Simulation summary

We ran HSE on Mn_i in zincblende Si0.5Ge0.5 (ordered alloy, total magnetic moment 4 μB for q = +1 and 3 μB for q = 0) (remark: the spin is unsure) and found that its mass-weighted displacement ΔQ between the charge states (+1/0) is 1.62 amu^½ Å and its largest displacement of an atom between the charge states (+1/0) is 0.08 Å.

When the reaction Hf(OCH3)4* → Hf vacancy + Hf(OCH3)4(g) at a top Hf atom (originally bonded to 4 O and 3 Cl) on chlorinated monoclinic HfO2(-111), with 9.2 Cl per nm² (1.31 nm² cell) is calculated with rev-vdW-DF2//r2SCAN+rVV10 (remark: not checked against measurements; a state may be metastable; includes the strain of a crowded layer; may include a rearrangement of the surface), the desorption energy of the etch product is 3.19 eV.

We ran r2SCAN with HSE06 band edges on As_O in rutile (TiO2) (remark: a charge may not be stable; such peaks were too low in GaN; this method missed its lab check on levels) and found that its emission peak if radiative (hole capture at charge -1) is 1.58 eV.

We ran CCSD(T)//ωB97X-D3(BJ) on the gas-phase electron-impact dissociative ionization NbH5 + e⁻ → H⁺ + NbH4 + 2e⁻ (remark: not checked against measurements) and found that its thermochemical threshold energy at 0 K is 15.99 eV.